When MoSeTe (space group P-6m2) is calculated with DFT-LDA (remark: doubtful), the hole conductivity effective mass (directional harmonic mean) is 0.949 m₀.
We ran SCAN on Cd4SSe2Te (space group Pm) and found that its hole conductivity effective mass (directional harmonic mean) is 0.242 m₀.